First-principles data

## LaRuNAs(100) surface (P4/nmm, No. 129), slab thickness = 8.1 Å
HSEsol results
remark: doubtful: it includes the strain energy of another functional's geometry
specific surface energy: 1.4 J m-2

## ScZrTe(101) surface (P4/nmm, No. 129), slab thickness = 10.9 Å
r²SCAN results
specific surface energy: 1.5 J m-2

## BiNbO4(001) surface (I41/a, No. 88), slab thickness = 8.4 Å
HSE12 results
remark: doubtful: it includes the strain energy of another functional's geometry
specific surface energy: 0.5 J m-2

## Cs2RhF4Cl2(100) surface (I4/mmm, No. 139), slab thickness = 10.4 Å
HSE results
specific surface energy: 0.1 J m-2

## Ta2WMo (P4/mmm), (110) surface, 9.1 Å film
PET-MAD-S 1.6 (machine-learned potential) results
specific surface energy: 3.0 J m-2

## RbNbS3(110) surface (Cmc21, No. 36), slab thickness = 12.2 Å
GAM results
remark: doubtful: it includes the strain energy of another functional's geometry
specific surface energy: 0.1 J m-2

## LuBiO3(100) surface (Pnma, No. 62), slab thickness = 12.2 Å
HSE results
specific surface energy: 0.9 J m-2

## Ag2PbMnCl6(10-10) surface (R-3, No. 148), slab thickness = 7.7 Å
PET-OMat-S (machine-learned potential) results
specific surface energy: 0.1 J m-2